DFT results

## CuAsP [P2₁/c]
r²SCAN results
B0: 87 GPa